Calculated properties

SiH3(NMe2) adsorbed on dried amorphous SiO2, with strained, exposed Si and 1.4 free OH per nm², coverage 0.69 per nm², intact by RPBE-D3//r2SCAN+rVV10 (remark: the same calculation in r2SCAN+rVV10 missed its lab check; one small patch, and a learned potential made the glass; the surface is metastable, as it has a lower form; at best metastable, as a reacted form is lower in r2SCAN+rVV10) → adsorption energy, negative when adsorption is favourable -1.53 eV
MoCl4 adsorbed on Mo(110) precovered with 5.3 H per nm², 1.12 nm² cell by r2SCAN+rVV10//rev-vdW-DF2 (remark: the same calculation in rev-vdW-DF2 missed its lab check on clean surfaces; it may split as it lands) → surface binding energy of the adsorbate, Eb (negative if bound) -5.87 eV
SiMeCl3 adsorbed on Si(100)-(2×1), with one OH and one H on each dimer, and every OH on the same side of the row, coverage 0.85 per nm², intact by ωB97M-V//r2SCAN+rVV10 (remark: not checked against measurements; the clean slab may have lower forms) → adsorption energy, negative when adsorption is favourable -0.47 eV
HfCl4/α-Al2O3(1-102) (clean surface), coverage 0.82 per nm², intact by ωB97M-V//r2SCAN+rVV10 (remark: not checked against measurements) → adsorption energy, negative when adsorption is favourable -3.80 eV
H2O2 adsorbed at the fluorinated (10-10) face of wurtzite ZnO, 11.9 F per square nanometre, coverage 0.75 per nm², intact by RPBE-D3//r2SCAN+rVV10 (remark: not checked against measurements; the surface is metastable, as it has a lower form) → adsorption energy, negative when adsorption is favourable -0.79 eV
MoO2Cl2 adsorbed on bare anatase TiO2(101), coverage 0.86 per nm², intact by HSE06-D3//r2SCAN+rVV10 (remark: not checked against measurements; partly dissociated, with a bond stretched by over 18%) → adsorption energy, negative when adsorption is favourable -1.86 eV
Zr(NMe2)4 adsorbed on bare bixbyite Y2O3(111), coverage 0.52 per nm², intact by r2SCAN+rVV10 (remark: not checked against measurements) → adsorption energy, negative when adsorption is favourable -3.33 eV
HfF4 on 4H-polytype SiC(0001) whose top Si atoms each carry one OH, coverage 1.02 per nm², intact by ωB97M-V//r2SCAN+rVV10 (remark: not checked against measurements; an idealized termination) → adsorption energy, negative when adsorption is favourable -1.83 eV
SiCl(CH3)3/Ru(0001) by RPBE//rev-vdW-DF2 (remark: the same calculation in rev-vdW-DF2 missed its lab check) → surface binding energy of the adsorbate, Eb (negative if bound) 0.27 eV, formation energy with CH4(g), SiH4(g), HCl(g) and H2(g) as reference species 0.36 eV
Cu(hfac)2 adsorbed on Cu(111), hfac: hexafluoroacetylacetonate by r2SCAN+rVV10//rev-vdW-DF2 (remark: the same calculation in rev-vdW-DF2 missed its lab check) → surface binding energy of the adsorbate, Eb (negative if bound) -2.08 eV, ΔEf (vs. Cu(s), H2O(g), CH4(g), HF(g), H2(g)) 19.84 eV
amorphous HfO2 bearing 6.7 OH per nm², with adsorbed H2, coverage 0.84 per nm², intact by rev-vdW-DF2//r2SCAN+rVV10 (remark: not checked against measurements; one small patch, and a learned potential made the glass) → adsorption energy, negative when adsorption is favourable -0.10 eV
TiCl4 on GaN(10-10) (F on every top Ga, H on every top N, one each), coverage 1.01 per nm², intact by RPBE-D3//r2SCAN+rVV10 (remark: not checked against measurements; at best metastable, as a reacted form is lower in r2SCAN+rVV10) → adsorption energy, negative when adsorption is favourable -0.76 eV
Ta(NMe2)5 adsorbed on bare TiN(100), coverage 0.86 per nm², intact by rev-vdW-DF2 (remark: the same calculation in r2SCAN+rVV10 missed its lab check) → adsorption energy, negative when adsorption is favourable -1.46 eV
ZrCl4 adsorbed on a free monolayer of WSe2, coverage 0.66 per nm², intact by HSE06-D3//r2SCAN+rVV10 (remark: not checked against measurements) → adsorption energy, negative when adsorption is favourable -0.85 eV
AlMe3 adsorbed on bare β-Si3N4(0001), coverage 0.67 per nm², intact by ωB97M-V//r2SCAN+rVV10 (remark: not checked against measurements; counts from the monomer, though the vapour can be largely dimers; the surface is metastable, as it has a lower form; at best metastable, as a reacted form is lower in r2SCAN+rVV10) → adsorption energy, negative when adsorption is favourable -2.86 eV
GaCl3 adsorbed on the hydroxylated monoclinic ZrO2 (-111) surface (4.5 bridging OH/nm²), coverage 0.75 per nm², intact by r2SCAN+rVV10 (remark: not checked against measurements; counts from the monomer, though the vapour can be largely dimers; a bond of the surface opens) → adsorption energy, negative when adsorption is favourable -2.92 eV
MoO2I adsorbed on Si-terminated t-MoSi2(112) by rev-vdW-DF2 (remark: this method missed its lab check; the surface itself rearranges) → surface binding energy of the adsorbate, Eb (negative if bound) -5.05 eV, reaction energy to form it from solid molybdenum and gaseous HI, H2O and H2 -3.30 eV
acetic acid adsorbed on bare NiSi(010), in the setting Pnma, whose b is the shortest axis, coverage 0.89 per nm², intact by r2SCAN+rVV10 (remark: not checked against measurements; the thin slab distorts; the surface is metastable, as it has a lower form; at best metastable, as a reacted form is lower in r2SCAN+rVV10) → adsorption energy, negative when adsorption is favourable -1.95 eV
pyridine adsorbed on hydroxylated β-Ga2O3(010), with 5.8 terminal OH and 5.8 bridging OH per nm², coverage 0.73 per nm², intact by HSE06-D3//r2SCAN+rVV10 (remark: not checked against measurements) → adsorption energy, negative when adsorption is favourable -1.30 eV